Calculated properties

Q: What does RPBE ΔSCF on r2SCAN+rVV10 geometries give for a Cl atom (bonded to Mo, and to 2 Ru of the surface; one of 2 alike) of intact adsorbed MoO2Cl2 on pristine ruthenium (0001) substrate (adsorbate coverage of 0.99 per nm²) (remark: its lab check passed, but had no case like this; partly dissociated, with a bond stretched by over 18%; at best metastable, as a reacted form is lower)?
A: The binding energy E_b of the chlorine 2p3/2 level with respect to the Fermi energy after calibration to one experimental line is 198.78 eV.

Q: What does rev-vdW-DF2 give for CH3CH(CH3)NCHCH surface species on a NiSi2(111) slab with silicon termination?
A: The net QTAIM charge on the adsorbate is -1.37 e, the work-function difference between the surface with and without the adsorbate, one adsorbate per 1.15 nm² is -0.55 eV and the wavenumber of the stiffest harmonic adsorbate mode is 3038 cm-1.